non-crystalline InGaZnO4, O atom (bonded to 2 Ga and 1 Zn; 2.63 Å from the defect) at an O vacancy holding one H (charge +1; as H on metal; the missing O was bonded to 1 In, 2 Ga and 1 Zn; nearest metals Ga at 1.8 Å, Zn at 2.1 Å, In at 2.3 Å, Ga at 2.3 Å and Ga at 3.4 Å) by DFT (r2SCAN) (remark: not checked against measurements; a learned potential made the glass; without the cell's charged background, about 0.2 eV higher per unit of positive charge; with the core hole its sign may differ) => initial-state ΔBE(O 1s) vs. the O mean in the defect-free film -0.07 eV, initial-state chemical shift of the O 1s XPS binding energy from the same atom's defect-free value 0.36 eV
non-crystalline In–Ga–Zn oxide with [In]:[Ga]:[Zn] = 5:1:3, O atom (bonded to 2 In and 2 Zn; 2.51 Å from the defect) at interstitial H (charge +1; as a hydroxyl; nearest metals Ga at 2.4 Å, Zn at 2.5 Å, Zn at 2.6 Å, Zn at 3.1 Å and Ga at 3.2 Å) by DFT (r2SCAN) (remark: not checked against measurements; a learned potential made the glass; includes a lasting rearrangement of the glass; without the cell's charged background, about 0.2 eV higher per unit of positive charge; with the core hole its sign may differ) => initial-state ΔBE(O 1s) vs. the O mean in the defect-free film 0.28 eV, initial-state chemical shift of the O 1s XPS binding energy from the same atom's defect-free value 0.10 eV
amorphous In-Ga-Zn oxide (In:Ga:Zn = 1:1:2), O atom (bonded to 1 Ga and 2 Zn; to 1 Ga and 3 Zn without the defect; 2.71 Å from the defect) at an O vacancy (charge +2; the missing O was bonded to 1 Ga and 2 Zn; nearest metals Zn at 1.9 Å, Zn at 2.1 Å, Ga at 2.6 Å, Ga at 3.1 Å and Zn at 3.2 Å) by DFT (r2SCAN) (remark: not checked against measurements; a learned potential made the glass; without the cell's charged background, about 0.2 eV higher per unit of positive charge; with the core hole its sign may differ) => initial-state ΔBE(O 1s) vs. the O mean in the defect-free film 0.00 eV, initial-state chemical shift of the O 1s XPS binding energy from the same atom's defect-free value 0.15 eV
non-crystalline In–Ga–Zn oxide with [In]:[Ga]:[Zn] = 1:3:2, O atom (bonded to 1 In, 1 Ga and 2 Zn; to 1 In, 1 Ga and 1 Zn without the defect; 3.06 Å from the defect) at an O vacancy holding one H (charge -1; as H on metal; the missing O was bonded to 1 In and 2 Ga; nearest metals Ga at 1.5 Å, Ga at 1.7 Å, In at 2.7 Å, Zn at 3.1 Å and In at 3.5 Å) by DFT (r2SCAN) (remark: not checked against measurements; a learned potential made the glass; metals trap two of the electrons, and in HSE06 such forms are almost never as stable as charge +1; without the cell's charged background, about 0.2 eV higher per unit of positive charge; with the core hole its sign may differ) => initial-state ΔBE(O 1s) vs. the O mean in the defect-free film -0.27 eV, initial-state chemical shift of the O 1s XPS binding energy from the same atom's defect-free value -0.15 eV
amorphous GaZnO_x (Ga/Zn = 1/5), O atom (bonded to 1 Ga and 3 Zn; 3.68 Å from the defect) at interstitial H (charge -1; as a hydroxyl; nearest metals Zn at 2.4 Å, Zn at 2.4 Å, Zn at 2.4 Å, Ga at 2.9 Å and Zn at 2.9 Å) by DFT (r2SCAN) (remark: not checked against measurements; a learned potential made the glass; metals trap two of the electrons, and in HSE06 such forms are almost never as stable as charge +1; without the cell's charged background, about 0.2 eV higher per unit of positive charge; with the core hole its sign may differ) => initial-state ΔBE(O 1s) vs. the O mean in the defect-free film 0.10 eV, initial-state chemical shift of the O 1s XPS binding energy from the same atom's defect-free value -0.47 eV
non-crystalline In–Ga–Zn oxide with [In]:[Ga]:[Zn] = 10:1:1, O atom (bonded to 4 In; 3.72 Å from the defect) at interstitial H (charge -1; as H on metal; nearest metals In at 1.9 Å, In at 2.0 Å, Ga at 2.8 Å, Ga at 3.0 Å and In at 3.1 Å) by DFT (r2SCAN) (remark: not checked against measurements; a learned potential made the glass; usually not the lowest form at this charge; without the cell's charged background, about 0.2 eV higher per unit of positive charge; with the core hole its sign may differ) => initial-state ΔBE(O 1s) vs. the O mean in the defect-free film -0.40 eV, initial-state chemical shift of the O 1s XPS binding energy from the same atom's defect-free value -0.19 eV
non-crystalline In–Ga–Zn oxide with [In]:[Ga]:[Zn] = 2:1:2, O atom (neighbours Zn at 1.97 Å (which has 4 O), In at 2.13 Å (6 O), Zn at 2.13 Å (4 O), In at 2.15 Å (5 O); 2.89 Å from the defect) at an O vacancy (charge +2; the missing O was bonded to 2 Ga and 1 Zn; nearest metals Zn at 2.1 Å, Ga at 2.3 Å, Ga at 2.8 Å, Zn at 3.1 Å and In at 3.1 Å) by DFT (r2SCAN) (remark: not checked against measurements; a learned potential made the glass; without the cell's charged background, about 0.2 eV higher per unit of positive charge; with the core hole its sign may differ) => initial-state ΔBE(O 1s) vs. the O mean in the defect-free film -0.34 eV, initial-state chemical shift of the O 1s XPS binding energy from the same atom's defect-free value -0.41 eV
amorphous In-Ga-Zn oxide (In:Ga:Zn = 1:1:4), O atom (bonded to 1 Ga and 3 Zn; 3.11 Å from the defect) at an O vacancy holding one H (charge +1; as H on metal; the missing O was bonded to 1 In, 1 Ga and 1 Zn; nearest metals In at 1.8 Å, Zn at 2.5 Å, Ga at 2.6 Å, In at 3.2 Å and Zn at 3.4 Å) by DFT (r2SCAN) (remark: not checked against measurements; a learned potential made the glass; without the cell's charged background, about 0.2 eV higher per unit of positive charge; with the core hole its sign may differ) => initial-state ΔBE(O 1s) vs. the O mean in the defect-free film 0.76 eV, initial-state chemical shift of the O 1s XPS binding energy from the same atom's defect-free value 0.12 eV